Compound & Symmetry & Case & Method & Remark & Result \\
\hline
Cu1 F1 S1 Sr1 & P4/nmm & substitutional Bi impurity at the S site, 1 in 8 & DFT-HSE06 & doubtful & net spin moment of the cell 1 μB \\
chalcopyrite CuAlS2 & I-42d & substitutional Pd impurity at the Al site, 1 in 8 & DFT-PBEsol & doubtful: the moment doesn't fit the electron count, so bands are partly filled on this k-mesh & net spin moment of the cell 1.536 μB; largest spin moment on one atom 0.386 μB \\
pilsenite (Bi4Te3) & - & substitutional Ti impurity at the Bi site (3-fold site), 1 in 16 & DFT-r2SCAN & doubtful: the moment doesn't fit the electron count, so bands are partly filled on this k-mesh & net spin moment of the cell 0.887 μB; largest spin moment on one atom 0.897 μB \\
wurtzite-derived Mg2PN3 & - & substitutional In impurity at the P site, 1 in 8 & PBEsol+D3(BJ) & - & net spin moment of the cell 1.999 μB; largest spin moment on one atom 0.337 μB \\
Pt1 S8 Sn1 Ti2 & P3m1 & neutral S vacancy (site 1 of 8), 36-atom cell & DFT (LDA) & doubtful: the moment doesn't fit the electron count, so bands are partly filled on this k-mesh & net spin moment of the cell 1.674 μB; largest spin moment on one atom 0.482 μB \\
Ge1 Si5 Sn6 & P3m1 & neutral Sn vacancy (site 4 of 6), 36-atom cell & DFT (LDA) & doubtful & net spin moment of the cell 0.054 μB \\
PtS4F & P-1 & O substituting for F, 1 in 4 & r²SCAN+D3(BJ) & doubtful & net spin moment of the cell 0.333 μB; largest spin moment on one atom 0.053 μB \\
ordered Cd0.5Hg0.5Se0.25Te0.75 & Pm & substitutional Mn impurity at the Cd site (next to 1 Se and 3 Te), 1 in 8 & DFT-r2SCAN & doubtful: the moment doesn't fit the electron count, so bands are partly filled on this k-mesh & net spin moment of the cell 4.889 μB; largest spin moment on one atom 4.423 μB \\
As1 Co1 O4 & Pnc2 & substitutional Ni impurity at the Co site, 1 in 4 & r²SCAN+rVV10 & - & net spin moment of the cell 1 μB; largest spin moment on one atom 1.052 μB \\
Gd3 Mg1 O1 & R-3m & substitutional Li impurity at the Mg site, 1 in 6 & DFT-HSE06 & doubtful: the result may have an error that comes from the set-up or the analysis & net spin moment of the cell 0.846 μB \\
langasite-type Pb3Mn3P2TeO14 & - & neutral Te on the Pb site, 46-atom cell & DFT-PBEsol & not the ground state & net spin moment of the cell 30 μB; largest spin moment on one atom 4.083 μB \\
NiCr2Te4 & I41/amd & neutral Cr-on-Ni antisite, 28-atom cell & DFT-HSE06 & doubtful & net spin moment of the cell 24.96 μB; largest spin moment on one atom 3.843 μB \\
In3AlAs4 & Cm & Ti substituting for Al (site 2 of 2), 1 in 6 & DFT-PBEsol & doubtful: the moment doesn't fit the electron count, so bands are partly filled on this k-mesh & net spin moment of the cell 0.778 μB; largest spin moment on one atom 0.611 μB \\
LuVO4 & C2/c & Fe substituting for V, 1 in 4 & r²SCAN+rVV10 & - & net spin moment of the cell 3 μB; largest spin moment on one atom 2.166 μB \\
F6 In1 Mn1 V1 & P312 & neutral vanadium self-interstitial, 27-atom cell & r²SCAN+rVV10 & - & net spin moment of the cell 26 μB; largest spin moment on one atom 4.362 μB \\
N5 Sc4 Y1 & C2/m & neutral Sc vacancy (site 2 of 2), 30-atom cell & DFT-r2SCAN & doubtful: the moment doesn't fit the electron count, so bands are partly filled on this k-mesh & net spin moment of the cell 1.843 μB; largest spin moment on one atom 0.307 μB \\